Simulation summary

DFT-r2SCAN run on h-BN (P63/mmc), N on B's site next to O on N's site, at the measured lattice, charge +1, Cs symmetry finished: mean N–N distance (defect N to 2 neighbours) = 1.322 angstrom, average distance between the defect O atom and 2 neighboring B atoms = 1.383 angstrom, net integrated spin magnetization = 0 μ_B